First-principles data

LAK on r2SCAN geometries run on R3m-phase InGaZnO4 doped on the Zn site at Nb/(Nb + Zn) = 11.1 at.% (1.4×10²¹ Nb atoms/cm³), layered Ga/Zn ordering, periodically repeated neutral impurities, r2SCAN lattice of the pure host crystal, spin-orbit coupling not included (remark: not checked against measurements) finished: mean energy of the second-lowest majority-spin Nb d level in the conduction band (above the valence band edge) = 5.43 eV, bottom of the second-lowest majority-spin Nb d level in the conduction band (above the valence band edge) = 5.27 eV, top of the second-lowest majority-spin Nb d level in the conduction band (above the valence band edge) = 5.58 eV, filling of the second-lowest majority-spin Nb d level in the conduction band = 0.0 %, share on Nb of the second-lowest majority-spin Nb d level in the conduction band = 49 %
HSE06 on r2SCAN geometries run on SnO2 (P42/mnm) with Nb on 4.17% of the Sn sites (1.1×10²¹ cm⁻³), periodic array of neutral dopants, at the undoped r2SCAN lattice, no spin-orbit coupling (remark: not checked against measurements) finished: mean energy of the second-lowest majority-spin Nb d level in the conduction band (above the valence band edge) = 5.71 eV, bottom of the second-lowest majority-spin Nb d level in the conduction band (above the valence band edge) = 5.49 eV, top of the second-lowest majority-spin Nb d level in the conduction band (above the valence band edge) = 5.86 eV, filling of the second-lowest majority-spin Nb d level in the conduction band = 0.0 %, share on Nb of the second-lowest majority-spin Nb d level in the conduction band = 72 %